Simulation summary

- InGaZnO4 with an amorphous structure, O atom (neighbours Zn at 1.88 Å (which has 3 O), Zn at 1.98 Å (4 O), Zn at 2.05 Å (4 O), Zn at 2.12 Å (4 O); 2.34 Å from the defect) at an O vacancy (charge +2; the missing O was bonded to 2 In and 2 Zn; nearest metals Zn at 2.2 Å, In at 2.3 Å, In at 2.4 Å, Zn at 2.5 Å and Zn at 3.4 Å): LAK ΔSCF on r²SCAN geometries (remark: not checked against measurements; a learned potential made the glass; without the cell's charged background, about 0.2 eV higher per unit of positive charge) O 1s XPS binding energy shift vs. the mean over O atoms in the defect-free film 0.33 eV
- amorphous SiO2 with 2.1 OSiMe3 and 2.1 OH per nm², O atom (in O4Ru; bonded to Ru, and to Si of the surface) of reacted RuO4 (turned into CH3O4Ru (with CH3 from the slab, on Si)), coverage 0.69 per nm²: r²SCAN ΔSCF on r²SCAN+rVV10 geometries (remark: not checked against measurements; one small patch, and a learned potential made the glass; the surface is metastable, as it has a lower form; other products may be lower) O 1s CLS vs. Ru-bonded O in gas-phase RuO4 -2.93 eV, O 1s binding-energy shift excluding final-state relaxation, relative to O bound to Ru in gaseous RuO4 -2.41 eV, O 1s core-level shift minus its initial-state part, relative to O bonded to Ru in gas-phase RuO4 -0.52 eV
- amorphous phase of In-Ga-Zn-O with 3:1:2 cation stoichiometry, O atom (neighbours Zn at 1.94 Å (which has 5 O), In at 2.12 Å (5 O), In at 2.31 Å (6 O), In at 2.33 Å (6 O)), defect-free, quenched sample 1: r²SCAN ΔSCF (remark: not checked against measurements; a learned potential made the glass) O 1s XPS binding energy shift vs. the mean over O atoms in the defect-free film 0.21 eV
- amorphous Ga-Zn-O with Ga:Zn = 2:1, O atom (of a hydroxyl; neighbours Ga at 1.92 Å (which has 4 O), Zn at 2.01 Å (4 O), Zn at 2.18 Å (4 O); H at 0.985 Å; 0.98 Å from the defect) at interstitial H (charge +1; as a hydroxyl; nearest metals Ga at 2.4 Å, Zn at 2.5 Å, Ga at 2.7 Å, Ga at 2.8 Å and Zn at 2.8 Å): LAK ΔSCF on r²SCAN geometries (remark: a learned potential made the glass; without the cell's charged background, about 0.2 eV higher per unit of positive charge) O 1s XPS binding energy shift vs. the mean over O atoms in the defect-free film 1.89 eV
- amorphous phase of In-Ga-Zn-O with 4:1:1 cation stoichiometry, O atom (of a hydroxyl; neighbours In at 2.13 Å (which has 5 O), In at 2.37 Å (5 O), In at 2.45 Å (6 O); H at 0.980 Å; 0.98 Å from the defect) at interstitial H (charge -1; as a hydroxyl; nearest metals In at 2.4 Å, Zn at 2.5 Å, In at 2.5 Å, In at 2.8 Å and In at 2.9 Å): r²SCAN ΔSCF (remark: a learned potential made the glass; metals trap two of the electrons, and in HSE06 such forms are almost never as stable as charge +1; includes a lasting rearrangement of the glass; without the cell's charged background, about 0.2 eV higher per unit of positive charge) O 1s XPS binding energy shift vs. the mean over O atoms in the defect-free film 1.29 eV
- clean C54 TiSi2(001) surface, O atom (bonded to Si and Ti of the surface) of reacted O2 (split into 2 × O (on Si and Ti)), coverage 0.64 per nm²: RPBE ΔSCF on r²SCAN+rVV10 geometries (remark: not checked against measurements; the thin slab distorts; the surface is metastable, as it has a lower form; other products may be lower) ΔBE(O 1s) vs. O bonded to 2 H in gas-phase H2O, after adding the work function Φ of the adsorbate-free surface -6.16 eV
- Hf0.5Zr0.5O2/SiO2/(001) Si heterostructure, O atom (bonded to 2 Si at 1.59 to 1.67 Å with an angle of 139°; 3.5 Å from the defect's centre; 0.8 Å into the amorphous SiO2 from the Si/SiO2 interface at the channel's lower face) at a Si dangling bond (backed by three Si) (charge -1; 0.4 Å into the Si from the Si/SiO2 interface at the channel's lower face) in a stack: PBEsol ΔSCF on HSE06 geometries (remark: atoms' shifts narrowly missed their lab check; one small model of the interface) O 1s core-electron binding energy (CEBE) minus its mean inside the amorphous SiO2 on the channel's top face without the defect -1.13 eV, initial-state part of the O 1s shift (relative to the mean line inside the amorphous SiO2 on the channel's upper face without the defect) -0.46 eV, final-state (screening) part of the O 1s shift (relative to the mean line inside the amorphous SiO2 on the channel's upper face without the defect) -0.67 eV
- Al2O3-covered GaN(0001), O atom (bonded to 3 Al at 1.75 to 2.05 Å; 2.9 Å from the defect's centre; 5.1 Å into the amorphous Al2O3 from the interface at the Ga face (0001) of GaN) at an O vacancy (charge 0; 3.6 Å into the amorphous Al2O3 from the interface at the Ga face (0001) of GaN) in a stack: HSE06 ΔSCF (remark: atoms' shifts narrowly missed their lab check; one small model of the interface; the glass has partly ordered) O 1s CLS vs. the same atom with the defect absent -0.37 eV
- Ru(0001)/a-SiO2/Ru(0001) MIM structure with 1.1 added oxygen atoms per nm², O atom (bonded to 1 Si at 1.61 Å and 1 Ru at 1.99 Å with an angle of 121°; 2.0 Å into the amorphous SiO2 from the electrode's outer plane) in a stack: PBEsol ΔSCF on r²SCAN geometries (remark: atoms' shifts narrowly missed their lab check; one small model of the interface; the shift's zero is unsure by a few tenths of an eV) O 1s CLS vs. mean BE in a-SiO2 at 3–5.5 Å from the metal -2.46 eV, initial-state shift of the oxygen 1s binding energy from its average in the amorphous SiO2 at distances of 3 to 5.5 Å from the metal -0.60 eV, final-state screening component of the O 1s XPS shift relative to the mean line 3–5.5 Å into the amorphous SiO2 from the metal -1.86 eV
- amorphous phase of In-Ga-Zn-O with 2:1:2 cation stoichiometry, O atom (neighbours Zn at 1.95 Å (which has 4 O), In at 2.08 Å (5 O), Ga at 2.15 Å (5 O), Zn at 2.18 Å (5 O)), defect-free, quenched sample 2: HSE06 ΔSCF on r²SCAN geometries (remark: not checked against measurements; a learned potential made the glass) O 1s XPS binding energy shift vs. the mean over O atoms in the defect-free film -0.72 eV
- anatase TiO2 [I41/amd], vacancy of O, charge +2, atom: O with 2 Ti at 1.80 Å, part of the defect: PBEsol ΔSCF on r²SCAN geometries (remark: such values missed their lab check) O 1s XPS chemical shift relative to the defect-free host 0.30 eV
- amorphous In-Ga-Zn oxide (In:Ga:Zn = 1:2:1), O atom (of a hydroxyl; neighbours Zn at 1.99 Å (which has 4 O), Zn at 2.02 Å (4 O), Zn at 2.14 Å (4 O); H at 0.966 Å; 0.97 Å from the defect) at interstitial H (charge -1; as a hydroxyl; nearest metals Zn at 2.5 Å, Zn at 2.5 Å, Zn at 2.5 Å, Ga at 3.2 Å and Ga at 3.2 Å): r²SCAN ΔSCF (remark: a learned potential made the glass; metals trap two of the electrons, and in HSE06 such forms are almost never as stable as charge +1; includes a lasting rearrangement of the glass; without the cell's charged background, about 0.2 eV higher per unit of positive charge) O 1s XPS binding energy shift vs. the mean over O atoms in the defect-free film 1.64 eV
- H/Si(111) (1 ML, one H on each top Si), O atom (in C5H9O2; bonded to C, and to Si of the surface; accepting an H bond from O) of reacted acetylacetone (enol) (turned into C5H9O2 (with H from the slab, on Si)), coverage 0.87 per nm²: r²SCAN ΔSCF on r²SCAN+rVV10 geometries (remark: not checked against measurements; other products may be lower) ΔE_B(O 1s) vs. C-bound O in Hacac(g) -0.85 eV, initial-state part of the O 1s shift (relative to O bonded to C in gaseous Hacac) 0.92 eV, final-state (screening) part of the O 1s shift (relative to O bonded to C in gaseous Hacac) -1.77 eV
- bare Cu(111), O atom (bonded to H and C) of intact adsorbed CF3COOH, coverage 1.14 per nm²: PBEsol ΔSCF on r²SCAN+rVV10 geometries (remark: not checked against measurements) XPS chemical shift of O 1s vs. O bonded to H and C in the free CF3COOH molecule, corrected by adding the adsorbate-free surface's work function -2.84 eV
- pristine tungsten (110) substrate, O atom (in MoO2; bonded to Mo, and to 3 W of the surface; one of 2 alike) of the adsorbed product of the step MoO2Cl* → MoO2* + Cl* (earlier: MoO2Cl2 dissociates at its bond to Cl), coverage 0.88 per nm²: r²SCAN ΔSCF on r²SCAN+rVV10 geometries (remark: not checked against measurements; the product may have lower forms) O 1s XPS chemical shift referenced to O bonded to Mo in the free MoO2Cl2 molecule after addition of the adsorbate-free surface's work function -2.61 eV, initial-state contribution to the O 1s core-level shift relative to O bonded to Mo in gas-phase MoO2Cl2, with the work function of the adsorbate-free surface added 0.19 eV, O 1s core-level shift minus its initial-state part, both relative to O bonded to Mo in gas-phase MoO2Cl2 and with the adsorbate-free surface work function added -2.80 eV
- Si(001)–SiO2 interface model 2, O atom (bonded to 2 Si at 1.61 to 1.64 Å with an angle of 148°; 2.6 Å from the defect's centre; 0.4 Å into the amorphous SiO2 from the interface) at interstitial H (charge +1; 0.2 Å into the Si from the interface) in a stack: PBEsol ΔSCF on HSE06 geometries (remark: atoms' shifts narrowly missed their lab check; one small model of the interface; includes a wider rearrangement of the stack; atoms move off their sites) O 1s CLS vs. the same atom with the defect absent 0.90 eV, O 1s binding-energy shift excluding final-state screening, vs. the same atom with no defect 0.77 eV, O 1s ΔBE, final-state part (with defect minus without, same atom) 0.13 eV
- germanium-I, oxygen interstitial defect next to substitutional nitrogen, at the measured lattice, charge +1, atom: O with 2 Ge at 1.76 to 1.82 Å, part of the defect: r²SCAN ΔSCF (remark: such values missed their lab check; one k-point can split like atoms by about 0.3 eV) O 1s XPS chemical shift vs. interstitial O (q = 0) 0.47 eV, initial-state term of ΔE_B(O 1s) (reference: interstitial O, defect charge 0) 0.49 eV, core-hole screening contribution to the O 1s binding-energy shift with respect to the oxygen interstitial with charge 0 -0.02 eV
- amorphous Al2O3 on amorphous InGa3Zn2O8, O atom (bonded to 3 Al at 1.74 to 1.89 Å; 2.5 Å from the defect's centre; 5.1 Å into the amorphous Al2O3 from the interface) at an O vacancy (charge 0; 5.2 Å into the amorphous Al2O3 from the interface) in a stack: HSE06 ΔSCF (remark: atoms' shifts narrowly missed their lab check; one small model of the interface; includes this model's interface dipole) O 1s binding energy shift relative to the average inside the defect-free amorphous InGa3Zn2O8 -0.62 eV
- fluorinated monoclinic HfO2(001), with 7.6 bridging F per nm², O atom (bonded to Mo, and to Hf of the surface) of intact adsorbed MoO2Cl2, coverage 0.95 per nm²: PBEsol ΔSCF on r²SCAN+rVV10 geometries (remark: not checked against measurements; one of several forms of this termination; the surface is metastable, as it has a lower form; partly dissociated, with a bond stretched by over 18%) O 1s CLS vs. Mo-bonded O in gas-phase MoO2Cl2 -1.52 eV
- amorphous phase of In-Ga-Zn-O with 1:3:2 cation stoichiometry, O atom (of a hydroxyl; neighbours Ga at 2.05 Å (which has 5 O), Zn at 2.09 Å (4 O), Zn at 2.30 Å (5 O); H at 0.971 Å; 0.97 Å from the defect) at interstitial H (charge -1; as a hydroxyl; nearest metals Zn at 2.4 Å, Zn at 2.5 Å, Ga at 2.5 Å, Zn at 2.8 Å and In at 3.1 Å): r²SCAN ΔSCF (remark: a learned potential made the glass; metals trap two of the electrons, and in HSE06 such forms are almost never as stable as charge +1; includes a lasting rearrangement of the glass; without the cell's charged background, about 0.2 eV higher per unit of positive charge) O 1s XPS binding energy shift vs. the mean over O atoms in the defect-free film 1.03 eV
- wurtzite ZnO [P63mc], Ag on Zn's site next to a vacancy of O, charge -1, atom: O with 3 Zn at 1.93 to 1.94 Å and 1 Ag at 2.36 Å, 2.4 Å from the defect: HSE06 ΔSCF on r²SCAN geometries (remark: such values missed their lab check) O 1s XPS chemical shift relative to the defect-free host -1.12 eV
- CoSi2(111) without adsorbates, its outer trilayer consisting of one Co plane between two Si planes, O atom (bonded to S) of intact adsorbed SOCl2, coverage 0.91 per nm²: PBEsol ΔSCF on r²SCAN+rVV10 geometries (remark: not checked against measurements; at best metastable, as a reacted form is lower) O 1s XPS chemical shift referenced to O bonded to S in the free SOCl2 molecule after addition of the adsorbate-free surface's work function -3.23 eV
- (010)-oriented monoclinic HfO2 between two (001)-oriented TiN electrodes with O added at an areal density of 3.7 nm⁻², O atom (bonded to 1 Ti at 1.81 Å and 1 Hf at 1.97 Å with an angle of 122°; 2.5 Å from the defect's centre; 1.9 Å into the monoclinic HfO2(010) from the electrode's outer plane) at interstitial F (2.6 Å into the monoclinic HfO2(010) from the electrode's outer plane) in a stack: r²SCAN ΔSCF (remark: atoms' shifts narrowly missed their lab check; one small model of the interface; includes a wider rearrangement of the stack; the shift's zero is unsure by a few tenths of an eV) O 1s core-level shift relative to the mean binding energy 3 to 5.5 Å from the metal in defect-free monoclinic HfO2(010) -1.04 eV
- amorphous In-Zn-O with In:Zn = 1:5, O atom (neighbours Zn at 1.92 Å (which has 4 O), Zn at 1.98 Å (4 O), In at 2.18 Å (6 O), In at 2.20 Å (6 O)), defect-free, quenched sample 1: LAK ΔSCF on r²SCAN geometries (remark: not checked against measurements; a learned potential made the glass) O 1s XPS binding energy shift vs. the mean over O atoms in the defect-free film -0.23 eV